Calculated properties

hafnium titanate (Pc, #7), (010) surface plane, 9.4 Å thick film; PBE; VBM depth below vacuum: 7.58 eV
BiSbSe2Te (R3m, #160), sheet, 1 ML; SCAN; VBM depth below vacuum: 5.76 eV
rutile hafnia, (110) surface plane, 10.1 Å thick film; r²SCAN; VBM depth below vacuum: 7.26 eV
2H-tin(IV) sulfide, sheet, 4 ML; PBEsol+D3(BJ); VBM depth below vacuum: 6.43 eV; vs experiment: SnS2 (P-3m1): ionisation energy 6.44 eV (single crystal, 300 K, slight surface contamination, possible band bending, XPS)